DFT (r2SCAN) run on NiPdGe in P4/nmm, tetragonal finished: volume = 13.5 Å³ per atom
PBEsol+DMFT at 600 K run on perovskite GdVO₃ finished: magnetic ions' share of the states at the poorer edge of the gap by DMFT, taken as 0 if there is no gap or a wide band sets it = 85 %
r2SCAN+rVV10 with the RPA's correction run on scandium thiophosphate (ScPS₄) in P-1, triclinic, neutral vacancy on the sulfur sublattice (V_S) finished: energy of a vacancy of the most electronegative element with the RPA's correction = 1.55 eV
G₀W₀@HSE06 run on RaMo₂TeO₉ in P2₁, monoclinic finished: least direct gap by G0W0 from HSE06 = 5.19 eV, excess of the least direct gap over the band gap by G0W0 from HSE06 = 0.04 eV
r2SCAN+U run on AgNi3O2F6 in P-3m1 finished: magnetic moment = 0.25 μB per atom
DFT (r2SCAN) run on Co2ZnGe in Fm-3m, (110) surface finished: surface energy = 1.48 J/m²
r2SCAN+U run on hexagonal lanthanum sesquioxide in P-3m1, trigonal finished: shear modulus = 43 GPa, Young's modulus = 115 GPa
DFT (r2SCAN) run on FeCo₄Al₃ in R-3m, rhombohedral finished: largest atomic moment = 2.95 μB, magnetisation = 0.70 T, size of the spin polarisation at Fermi level = 40 %, lead of parallel spins over the best other order = 6 meV per magnetic atom
DFT (r2SCAN) run on RhZn₅ in Immm, orthorhombic (remark: the crystal is unstable) finished: energy to give off solid Zn = 0.01 eV per Zn atom
r2SCAN+U run on Mg₃MnO₄ in I4/mmm, tetragonal finished: density = 4.06 g/cm³, energy above competing phases = 24 meV/atom
DFT (r2SCAN) run on Heusler Fe₂TiSi, (111) facet, nonmagnetic calculation (remark: may be polar) finished: surface energy = 3.51 J/m²
DFT (r2SCAN) run on ZrCoSi in Pnma, orthorhombic finished: bulk modulus = 165 GPa